DFT results

Ni6PbZn [P-6m2]
functional: r2SCAN
D(E) averaged from about 0.2 eV below to about 0.2 eV above E_F: 0.884 states/eV per atom
spin polarization ratio near the Fermi energy: -60.39 %
max. atomic spin moment m_s: 0.324 μB